Relaxed structures from a DFT study of a neutral S atom on Si's site in clean Si(001)-2×1, strained by −1.5% in its plane

They can include metastable forms and reference structures, such as a clean host or a free molecule. Learned potentials proposed many of the starting structures, and made any amorphous part.

A slab (H32SSi223), relaxed in r2SCAN+rVV10 with the first 64 atoms held:
256
Lattice="15.1441 0 0 0 15.1441 0 0 0 32.5" pbc="T T F"
H 1.122 1.893 6
H 2.664 1.893 6
H 4.908 1.893 6
H 6.45 1.893 6
H 8.694 1.893 6
H 10.236 1.893 6
H 12.48 1.893 6
H 14.022 1.893 6
H 1.122 5.679 6
H 2.664 5.679 6
H 4.908 5.679 6
H 6.45 5.679 6
H 8.694 5.679 6
H 10.236 5.679 6
H 12.48 5.679 6
H 14.022 5.679 6
H 1.122 9.465 6
H 2.664 9.465 6
H 4.908 9.465 6
H 6.45 9.465 6
H 8.694 9.465 6
H 10.236 9.465 6
H 12.48 9.465 6
H 14.022 9.465 6
H 1.122 13.251 6
H 2.664 13.251 6
H 4.908 13.251 6
H 6.45 13.251 6
H 8.694 13.251 6
H 10.236 13.251 6
H 12.48 13.251 6
H 14.022 13.251 6
Si 0 1.893 6.98
Si 3.786 1.893 6.98
Si 7.572 1.893 6.98
Si 11.358 1.893 6.98
Si 0 5.679 6.98
Si 3.786 5.679 6.98
Si 7.572 5.679 6.98
Si 11.358 5.679 6.98
Si 0 9.465 6.98
Si 3.786 9.465 6.98
Si 7.572 9.465 6.98
Si 11.358 9.465 6.98
Si 0 13.251 6.98
Si 3.786 13.251 6.98
Si 7.572 13.251 6.98
Si 11.358 13.251 6.98
Si 0 0 8.354
Si 3.786 0 8.354
Si 7.572 0 8.354
Si 11.358 0 8.354
Si 0 3.786 8.354
Si 3.786 3.786 8.354
Si 7.572 3.786 8.354
Si 11.358 3.786 8.354
Si 0 7.572 8.354
Si 3.786 7.572 8.354
Si 7.572 7.572 8.354
Si 11.358 7.572 8.354
Si 0 11.358 8.354
Si 3.786 11.358 8.354
Si 7.572 11.358 8.354
Si 11.358 11.358 8.354
Si 1.892 -0.001 9.722
Si 5.679 0 9.73
Si 9.466 0 9.722
Si 13.251 0 9.729
Si 1.893 3.786 9.722
Si 5.679 3.786 9.73
Si 9.465 3.786 9.722
Si 13.251 3.786 9.73
Si 1.893 7.572 9.722
Si 5.679 7.572 9.73
Si 9.466 7.572 9.722
Si 13.251 7.572 9.73
Si 1.892 11.359 9.723
Si 5.679 11.358 9.73
Si 9.465 11.359 9.722
Si 13.251 11.358 9.73
Si 1.892 1.892 11.091
Si 5.679 1.893 11.106
Si 9.466 1.893 11.092
Si 13.252 1.893 11.106
Si 1.892 5.679 11.093
Si 5.679 5.679 11.107
Si 9.466 5.679 11.092
Si 13.252 5.679 11.106
Si 1.892 9.465 11.092
Si 5.679 9.465 11.106
Si 9.466 9.465 11.092
Si 13.251 9.465 11.106
Si 1.89 13.251 11.094
Si 5.679 13.251 11.107
Si 9.466 13.251 11.093
Si 13.252 13.251 11.106
Si 0.008 1.892 12.473
Si 3.777 1.892 12.471
Si 7.581 1.891 12.472
Si 11.351 1.893 12.473
Si 0.008 5.679 12.475
Si 3.777 5.679 12.473
Si 7.581 5.679 12.473
Si 11.351 5.679 12.473
Si 0.007 9.465 12.474
Si 3.777 9.466 12.472
Si 7.581 9.466 12.472
Si 11.351 9.466 12.473
Si 0.006 13.251 12.477
Si 3.776 13.252 12.472
Si 7.581 13.251 12.473
Si 11.352 13.252 12.474
Si 3.769 0.001 13.847
Si 7.583 -0.001 13.848
Si 11.345 0.001 13.848
Si 0.016 3.784 13.848
Si 3.774 3.784 13.845
Si 7.591 3.784 13.845
Si 11.351 3.786 13.847
Si 0.009 7.573 13.849
Si 3.768 7.573 13.846
Si 7.583 7.572 13.846
Si 11.343 7.573 13.847
Si 3.772 11.359 13.846
Si 7.59 11.358 13.847
Si 11.351 11.359 13.848
Si 0.008 0.002 13.851
Si 0.012 11.356 13.851
Si 1.889 0 15.249
Si 13.247 0.004 15.202
Si 1.896 3.783 15.249
Si 5.683 3.782 15.188
Si 9.472 3.783 15.246
Si 13.256 3.784 15.199
Si 1.888 7.573 15.249
Si 5.674 7.575 15.191
Si 9.462 7.574 15.247
Si 13.247 7.573 15.197
Si 1.893 11.359 15.249
Si 5.681 11.362 15.188
Si 9.473 11.361 15.247
Si 13.253 11.357 15.204
Si 5.674 15.142 15.193
Si 9.464 15.142 15.248
Si 5.678 5.676 16.547
Si 1.892 1.892 16.637
Si 5.681 1.892 16.555
Si 9.473 1.89 16.632
Si 13.25 1.896 16.571
Si 1.891 5.678 16.632
Si 9.469 5.678 16.628
Si 13.253 5.679 16.559
Si 1.888 9.467 16.635
Si 5.676 9.471 16.551
Si 9.468 9.467 16.63
Si 13.246 9.46 16.57
Si 5.679 13.25 16.557
Si 1.891 13.252 16.634
Si 9.469 13.251 16.636
Si 13.25 13.254 16.564
Si 3.828 1.887 17.968
Si 7.539 1.881 17.961
Si 11.395 1.891 17.985
Si 15.108 1.895 17.981
Si 3.827 5.678 17.961
Si 7.532 5.676 17.955
Si 11.398 5.676 17.969
Si 15.107 5.679 17.973
Si 3.823 9.474 17.965
Si 7.532 9.481 17.956
Si 11.389 9.463 17.983
Si 15.104 9.465 17.978
Si 3.823 13.248 17.968
Si 7.535 13.248 17.966
Si 11.398 13.255 17.978
Si 15.106 13.257 17.974
Si 3.82 3.786 19.336
Si 7.505 3.78 19.324
Si 3.859 7.574 19.327
Si 7.532 7.579 19.308
Si 7.497 11.361 19.348
Si 15.063 11.364 19.346
Si 3.868 15.138 19.343
Si 7.542 15.137 19.341
Si 11.433 -0.001 19.364
Si 15.102 0.002 19.357
Si 11.396 3.793 19.354
Si 15.066 3.791 19.354
Si 11.429 7.559 19.354
Si 15.106 7.568 19.352
Si 3.827 11.361 19.351
Si 11.39 11.362 19.351
Si 1.921 0.002 20.601
Si 1.876 3.791 20.608
Si 9.433 3.762 20.611
Si 1.925 7.579 20.601
Si 9.462 7.589 20.594
Si 1.867 11.363 20.602
Si 9.44 11.357 20.615
Si 9.482 15.138 20.619
Si 5.669 3.743 20.804
Si 13.225 3.783 20.84
Si 5.71 7.62 20.795
Si 13.271 7.568 20.836
Si 5.659 11.357 20.836
Si 13.224 11.365 20.829
Si 5.712 15.131 20.821
Si 13.275 0.006 20.851
Si 9.503 5.681 21.908
Si 1.899 1.895 21.955
Si 9.485 1.881 21.971
Si 1.941 5.688 21.955
Si 1.901 9.471 21.954
Si 9.424 9.465 21.952
Si 9.457 13.246 21.974
Si 1.893 13.255 21.956
Si 5.666 5.685 22.131
Si 5.693 1.868 22.241
Si 13.261 9.467 22.234
Si 13.237 1.901 22.271
Si 13.243 5.677 22.25
Si 5.71 9.475 22.262
Si 5.692 13.249 22.253
Si 13.241 13.249 22.259
S 7.693 5.692 23.28
Si 3.698 1.766 23.5
Si 11.231 1.836 23.522
Si 0.108 2.009 23.507
Si 7.682 2.024 23.494
Si 0.126 5.569 23.504
Si 11.217 5.692 23.52
Si 3.746 5.795 23.537
Si 3.7 9.354 23.498
Si 7.707 9.411 23.515
Si 11.249 9.427 23.459
Si 0.108 9.577 23.508
Si 0.1 13.139 23.51
Si 7.676 13.134 23.541
Si 3.689 13.362 23.503
Si 11.247 13.373 23.529
Si 0.995 0 24.248
Si 2.834 3.778 24.243
Si 1.011 7.574 24.245
Si 2.804 11.355 24.246
Si 8.581 0.02 24.263
Si 10.323 11.384 24.26
Si 10.456 3.773 24.575
Si 10.406 7.581 24.618
Si 8.07 3.923 24.928
Si 8.01 7.48 24.923
Si 10.789 0.027 24.989
Si 0.623 3.79 24.999
Si 3.227 7.586 25.012
Si 8.122 11.28 24.966
Si 0.592 11.358 25.003
Si 3.208 15.139 25.005

A slab (H32SSi223), relaxed in r2SCAN+rVV10 with the first 64 atoms held:
256
Lattice="15.1441 0 0 0 15.1441 0 0 0 32.5" pbc="T T F"
H 1.122 1.893 6
H 2.664 1.893 6
H 4.908 1.893 6
H 6.45 1.893 6
H 8.694 1.893 6
H 10.236 1.893 6
H 12.48 1.893 6
H 14.022 1.893 6
H 1.122 5.679 6
H 2.664 5.679 6
H 4.908 5.679 6
H 6.45 5.679 6
H 8.694 5.679 6
H 10.236 5.679 6
H 12.48 5.679 6
H 14.022 5.679 6
H 1.122 9.465 6
H 2.664 9.465 6
H 4.908 9.465 6
H 6.45 9.465 6
H 8.694 9.465 6
H 10.236 9.465 6
H 12.48 9.465 6
H 14.022 9.465 6
H 1.122 13.251 6
H 2.664 13.251 6
H 4.908 13.251 6
H 6.45 13.251 6
H 8.694 13.251 6
H 10.236 13.251 6
H 12.48 13.251 6
H 14.022 13.251 6
Si 0 1.893 6.98
Si 3.786 1.893 6.98
Si 7.572 1.893 6.98
Si 11.358 1.893 6.98
Si 0 5.679 6.98
Si 3.786 5.679 6.98
Si 7.572 5.679 6.98
Si 11.358 5.679 6.98
Si 0 9.465 6.98
Si 3.786 9.465 6.98
Si 7.572 9.465 6.98
Si 11.358 9.465 6.98
Si 0 13.251 6.98
Si 3.786 13.251 6.98
Si 7.572 13.251 6.98
Si 11.358 13.251 6.98
Si 0 0 8.354
Si 3.786 0 8.354
Si 7.572 0 8.354
Si 11.358 0 8.354
Si 0 3.786 8.354
Si 3.786 3.786 8.354
Si 7.572 3.786 8.354
Si 11.358 3.786 8.354
Si 0 7.572 8.354
Si 3.786 7.572 8.354
Si 7.572 7.572 8.354
Si 11.358 7.572 8.354
Si 0 11.358 8.354
Si 3.786 11.358 8.354
Si 7.572 11.358 8.354
Si 11.358 11.358 8.354
Si 1.893 0 9.721
Si 5.679 0 9.729
Si 9.465 0 9.722
Si 13.251 0 9.729
Si 1.893 3.786 9.722
Si 5.679 3.786 9.73
Si 9.465 3.786 9.722
Si 13.251 3.786 9.73
Si 1.893 7.572 9.722
Si 5.679 7.572 9.73
Si 9.465 7.572 9.722
Si 13.251 7.572 9.73
Si 1.893 11.359 9.722
Si 5.679 11.358 9.73
Si 9.465 11.358 9.722
Si 13.251 11.359 9.73
Si 1.894 1.892 11.092
Si 5.679 1.892 11.106
Si 9.465 1.892 11.093
Si 13.251 1.892 11.107
Si 1.893 5.679 11.092
Si 5.678 5.679 11.107
Si 9.465 5.679 11.092
Si 13.251 5.679 11.107
Si 1.893 9.465 11.092
Si 5.679 9.465 11.107
Si 9.465 9.465 11.093
Si 13.251 9.466 11.106
Si 1.894 13.253 11.092
Si 5.679 13.252 11.107
Si 9.465 13.252 11.092
Si 13.251 13.252 11.107
Si 0.009 1.89 12.472
Si 3.777 1.891 12.474
Si 7.58 1.891 12.473
Si 11.35 1.892 12.473
Si 0.009 5.678 12.473
Si 3.777 5.679 12.474
Si 7.58 5.678 12.473
Si 11.35 5.678 12.473
Si 0.009 9.466 12.473
Si 3.777 9.466 12.474
Si 7.58 9.465 12.473
Si 11.35 9.466 12.473
Si 0.01 13.254 12.472
Si 3.777 13.254 12.474
Si 7.58 13.252 12.473
Si 11.35 13.253 12.473
Si 11.341 0 13.85
Si 0.018 3.782 13.845
Si 3.775 3.784 13.847
Si 7.589 3.784 13.846
Si 11.349 3.785 13.847
Si 0.01 7.572 13.846
Si 3.767 7.572 13.848
Si 7.58 7.572 13.847
Si 11.341 7.572 13.846
Si 0.019 11.361 13.845
Si 3.775 11.361 13.847
Si 7.589 11.359 13.846
Si 11.349 11.36 13.847
Si 0.012 0 13.852
Si 3.769 0 13.852
Si 7.581 0 13.85
Si 5.675 0 15.201
Si 13.247 0 15.197
Si 1.896 3.782 15.248
Si 5.682 3.782 15.192
Si 9.469 3.783 15.247
Si 13.258 3.781 15.192
Si 1.887 7.572 15.25
Si 5.673 7.572 15.195
Si 9.46 7.572 15.247
Si 13.247 7.572 15.193
Si 1.897 11.362 15.248
Si 5.683 11.362 15.192
Si 9.469 11.361 15.247
Si 13.258 11.363 15.191
Si 1.89 0 15.256
Si 9.46 0 15.251
Si 1.894 1.894 16.642
Si 5.68 1.894 16.565
Si 9.465 1.893 16.637
Si 13.252 1.892 16.562
Si 1.889 5.675 16.631
Si 5.675 5.675 16.553
Si 9.464 5.677 16.629
Si 13.255 5.674 16.55
Si 1.89 9.469 16.631
Si 5.676 9.469 16.554
Si 9.464 9.467 16.628
Si 13.255 9.47 16.551
Si 1.895 13.25 16.642
Si 5.68 13.25 16.564
Si 9.465 13.251 16.637
Si 13.252 13.252 16.562
Si 3.828 1.895 17.98
Si 7.535 1.895 17.978
Si 11.396 1.889 17.974
Si 15.104 1.894 17.977
Si 3.821 5.674 17.965
Si 7.53 5.672 17.961
Si 11.4 5.669 17.957
Si 15.104 5.676 17.97
Si 3.821 9.469 17.965
Si 7.53 9.473 17.962
Si 11.401 9.474 17.957
Si 15.104 9.469 17.97
Si 3.828 13.249 17.98
Si 7.535 13.25 17.978
Si 11.397 13.254 17.973
Si 15.105 13.251 17.976
Si 11.393 3.783 19.344
Si 3.857 7.572 19.329
Si 7.526 7.572 19.319
Si 11.458 7.572 19.309
Si 15.111 7.572 19.339
Si 11.394 11.361 19.344
Si 3.871 0 19.353
Si 7.539 0 19.351
Si 11.436 -0.001 19.354
Si 15.106 0 19.35
Si 3.825 3.791 19.353
Si 7.496 3.79 19.353
Si 15.058 3.787 19.352
Si 3.826 11.353 19.354
Si 7.496 11.355 19.353
Si 15.058 11.358 19.352
Si 9.501 7.571 20.534
Si 1.919 0 20.604
Si 9.489 -0.001 20.616
Si 1.865 3.788 20.605
Si 9.445 3.783 20.612
Si 1.919 7.572 20.6
Si 1.865 11.357 20.604
Si 9.445 11.361 20.613
Si 5.712 0 20.84
Si 13.277 0 20.838
Si 5.658 3.793 20.843
Si 13.214 3.788 20.838
Si 5.694 7.573 20.805
Si 13.279 7.572 20.817
Si 5.658 11.351 20.843
Si 13.214 11.356 20.838
Si 9.479 5.71 21.904
Si 9.479 9.433 21.903
Si 1.889 1.894 21.954
Si 9.458 1.893 21.971
Si 1.889 5.682 21.956
Si 1.889 9.464 21.954
Si 9.459 13.25 21.972
Si 1.888 13.251 21.955
Si 5.672 5.705 22.246
Si 13.232 5.692 22.242
Si 5.672 9.44 22.246
Si 13.232 9.453 22.241
Si 5.677 1.897 22.253
Si 13.24 1.893 22.254
Si 5.677 13.247 22.253
Si 13.24 13.251 22.255
Si 7.729 5.665 23.416
Si 7.729 9.48 23.416
Si 3.678 1.782 23.509
Si 11.247 1.781 23.529
Si 0.097 2.004 23.508
Si 7.665 2.029 23.523
Si 0.089 5.568 23.502
Si 3.678 5.8 23.515
Si 11.221 5.819 23.489
Si 3.678 9.347 23.514
Si 11.22 9.329 23.487
Si 0.089 9.574 23.501
Si 0.096 13.138 23.509
Si 7.665 13.112 23.524
Si 3.678 13.364 23.51
Si 11.248 13.366 23.53
Si 10.36 3.804 24.22
Si 0.977 7.571 24.248
Si 10.361 11.344 24.222
Si 2.791 11.357 24.248
Si 0.988 -0.001 24.252
Si 8.542 -0.001 24.289
Si 2.794 3.79 24.251
S 8.143 7.572 24.591
Si 8.154 3.885 24.939
Si 8.154 11.258 24.941
Si 3.2 0.001 25.008
Si 10.758 0.002 25.018
Si 0.579 3.789 24.999
Si 3.185 7.573 25.015
Si 10.543 7.574 25.014
Si 0.578 11.353 25

A slab (H32SSi223, net moment 2 μB), relaxed in r2SCAN+rVV10 with the first 64 atoms held:
256
Lattice="15.1441 0 0 0 15.1441 0 0 0 32.5" pbc="T T F"
H 1.122 1.893 6
H 2.664 1.893 6
H 4.908 1.893 6
H 6.45 1.893 6
H 8.694 1.893 6
H 10.236 1.893 6
H 12.48 1.893 6
H 14.022 1.893 6
H 1.122 5.679 6
H 2.664 5.679 6
H 4.908 5.679 6
H 6.45 5.679 6
H 8.694 5.679 6
H 10.236 5.679 6
H 12.48 5.679 6
H 14.022 5.679 6
H 1.122 9.465 6
H 2.664 9.465 6
H 4.908 9.465 6
H 6.45 9.465 6
H 8.694 9.465 6
H 10.236 9.465 6
H 12.48 9.465 6
H 14.022 9.465 6
H 1.122 13.251 6
H 2.664 13.251 6
H 4.908 13.251 6
H 6.45 13.251 6
H 8.694 13.251 6
H 10.236 13.251 6
H 12.48 13.251 6
H 14.022 13.251 6
Si 0 1.893 6.98
Si 3.786 1.893 6.98
Si 7.572 1.893 6.98
Si 11.358 1.893 6.98
Si 0 5.679 6.98
Si 3.786 5.679 6.98
Si 7.572 5.679 6.98
Si 11.358 5.679 6.98
Si 0 9.465 6.98
Si 3.786 9.465 6.98
Si 7.572 9.465 6.98
Si 11.358 9.465 6.98
Si 0 13.251 6.98
Si 3.786 13.251 6.98
Si 7.572 13.251 6.98
Si 11.358 13.251 6.98
Si 0 0 8.354
Si 3.786 0 8.354
Si 7.572 0 8.354
Si 11.358 0 8.354
Si 0 3.786 8.354
Si 3.786 3.786 8.354
Si 7.572 3.786 8.354
Si 11.358 3.786 8.354
Si 0 7.572 8.354
Si 3.786 7.572 8.354
Si 7.572 7.572 8.354
Si 11.358 7.572 8.354
Si 0 11.358 8.354
Si 3.786 11.358 8.354
Si 7.572 11.358 8.354
Si 11.358 11.358 8.354
Si 1.892 0 9.722
Si 5.679 0 9.73
Si 9.466 0 9.722
Si 13.251 0 9.729
Si 1.892 3.786 9.722
Si 5.679 3.786 9.73
Si 9.465 3.786 9.722
Si 13.251 3.786 9.73
Si 1.893 7.572 9.722
Si 5.679 7.572 9.73
Si 9.466 7.572 9.722
Si 13.251 7.572 9.73
Si 1.892 11.358 9.722
Si 5.679 11.358 9.73
Si 9.465 11.359 9.722
Si 13.251 11.358 9.73
Si 1.892 1.892 11.092
Si 5.679 1.892 11.106
Si 9.466 1.892 11.092
Si 13.252 1.893 11.106
Si 1.892 5.679 11.092
Si 5.679 5.679 11.106
Si 9.466 5.679 11.092
Si 13.252 5.679 11.106
Si 1.892 9.465 11.092
Si 5.679 9.465 11.106
Si 9.466 9.465 11.092
Si 13.252 9.465 11.106
Si 1.89 13.251 11.093
Si 5.679 13.251 11.107
Si 9.467 13.252 11.093
Si 13.252 13.252 11.106
Si 0.007 1.892 12.475
Si 3.777 1.891 12.472
Si 7.581 1.891 12.473
Si 11.351 1.892 12.474
Si 0.008 5.679 12.475
Si 3.777 5.679 12.472
Si 7.581 5.679 12.472
Si 11.351 5.679 12.474
Si 0.007 9.466 12.475
Si 3.777 9.466 12.472
Si 7.581 9.466 12.472
Si 11.351 9.466 12.473
Si 0.006 13.252 12.477
Si 3.776 13.252 12.472
Si 7.581 13.252 12.473
Si 11.352 13.252 12.474
Si 3.768 -0.001 13.848
Si 7.583 -0.001 13.849
Si 11.345 0 13.849
Si 0.016 3.785 13.849
Si 3.774 3.785 13.844
Si 7.592 3.785 13.845
Si 11.351 3.785 13.847
Si 0.009 7.572 13.849
Si 3.767 7.573 13.845
Si 7.583 7.572 13.846
Si 11.343 7.572 13.847
Si 3.772 11.36 13.845
Si 7.591 11.359 13.846
Si 11.351 11.359 13.848
Si 0.008 0.001 13.852
Si 0.012 11.358 13.851
Si 13.247 0.001 15.203
Si 1.897 3.784 15.248
Si 5.683 3.782 15.187
Si 9.472 3.783 15.246
Si 13.256 3.784 15.199
Si 1.889 7.573 15.249
Si 5.674 7.574 15.19
Si 9.462 7.574 15.246
Si 13.247 7.572 15.198
Si 1.894 11.36 15.248
Si 5.681 11.363 15.187
Si 9.473 11.361 15.247
Si 13.253 11.357 15.204
Si 5.674 15.141 15.194
Si 9.464 15.141 15.249
Si 1.889 0 15.251
Si 5.678 5.676 16.546
Si 5.674 9.472 16.548
Si 1.893 1.894 16.637
Si 5.681 1.892 16.554
Si 9.473 1.89 16.632
Si 13.253 1.895 16.569
Si 1.89 5.678 16.632
Si 9.471 5.678 16.628
Si 13.252 5.679 16.561
Si 1.886 9.468 16.633
Si 9.469 9.468 16.629
Si 13.247 9.461 16.569
Si 5.68 13.249 16.56
Si 1.891 13.251 16.636
Si 9.469 13.25 16.637
Si 13.249 13.251 16.567
Si 3.83 1.89 17.969
Si 7.539 1.881 17.96
Si 11.398 1.889 17.982
Si 15.11 1.895 17.981
Si 3.827 5.679 17.96
Si 7.533 5.674 17.953
Si 11.397 5.678 17.973
Si 15.106 5.677 17.974
Si 3.822 9.479 17.961
Si 7.531 9.483 17.952
Si 11.39 9.463 17.982
Si 15.104 9.464 17.978
Si 7.535 13.247 17.97
Si 3.824 13.251 17.97
Si 11.396 13.252 17.982
Si 15.105 13.251 17.976
Si 3.872 -0.001 19.346
Si 3.823 3.79 19.338
Si 7.508 3.779 19.324
Si 3.852 7.579 19.321
Si 7.531 7.581 19.301
Si 7.543 15.139 19.342
Si 11.436 -0.001 19.363
Si 15.106 -0.001 19.353
Si 11.403 3.788 19.351
Si 15.068 3.79 19.356
Si 11.431 7.563 19.357
Si 15.101 7.567 19.35
Si 3.821 11.363 19.351
Si 7.498 11.358 19.352
Si 11.389 11.357 19.356
Si 15.057 11.358 19.351
Si 1.924 0.001 20.601
Si 1.879 3.79 20.609
Si 9.439 3.75 20.604
Si 1.92 7.578 20.597
Si 9.456 7.589 20.589
Si 9.439 11.347 20.622
Si 1.862 11.363 20.605
Si 9.484 15.137 20.618
Si 13.281 0.001 20.846
Si 5.674 3.747 20.806
Si 13.227 3.784 20.843
Si 5.707 7.624 20.781
Si 13.274 7.568 20.842
Si 5.655 11.366 20.834
Si 13.219 11.353 20.84
Si 5.716 15.14 20.826
Si 9.553 5.673 21.884
Si 1.906 1.893 21.955
Si 9.494 1.876 21.976
Si 1.94 5.69 21.953
Si 1.886 9.467 21.953
Si 9.443 9.454 21.968
Si 9.462 13.243 21.966
Si 1.894 13.257 21.959
Si 5.653 5.7 22.121
Si 5.677 9.475 22.25
Si 5.702 1.877 22.251
Si 13.247 1.895 22.263
Si 13.235 5.676 22.257
Si 13.229 9.459 22.255
Si 13.243 13.247 22.253
Si 5.692 13.257 22.256
S 7.729 5.704 23.257
Si 3.702 1.771 23.501
Si 11.249 1.815 23.518
Si 0.114 2.007 23.505
Si 7.695 2.043 23.506
Si 0.123 5.57 23.501
Si 11.216 5.749 23.53
Si 3.742 5.803 23.538
Si 11.226 9.311 23.509
Si 3.68 9.356 23.499
Si 7.675 9.519 23.497
Si 0.093 9.572 23.508
Si 0.099 13.141 23.511
Si 7.684 13.156 23.529
Si 11.25 13.346 23.519
Si 3.69 13.369 23.507
Si 2.836 3.783 24.242
Si 1.007 7.574 24.248
Si 10.362 11.331 24.239
Si 2.798 11.364 24.246
Si 0.998 -0.001 24.251
Si 8.591 0.035 24.264
Si 10.491 3.778 24.523
Si 8.392 7.548 24.593
Si 3.211 0.001 25.01
Si 10.797 0.005 24.985
Si 0.625 3.791 24.994
Si 8.133 3.92 24.951
Si 10.743 7.526 25.022
Si 3.224 7.59 25.019
Si 8.157 11.327 24.974
Si 0.587 11.355 24.997
